DFT results

| Crystal | Symmetry | System | Theory | Result | experimental value |
|---|---|---|---|---|---|
| Zr2RuGa3 | P63/mmc | (0001) surface plane, sites: 1 | RPA, on RPBE's structures | adsorption energy of O in the RPA -2.59 eV | - |
| spinel CdFe2O4 | Fd-3m | start: r²SCAN | G₀W₀@r²SCAN | band gap by G0W0 from r2SCAN 2.83 eV; least direct gap within one spin by G0W0 from r2SCAN 2.84 eV; splitting of the conduction edge between the spins by G0W0 from r2SCAN 0.00 eV; splitting of the valence edge between the spins by G0W0 from r2SCAN 0.00 eV | band gap 2.3 eV |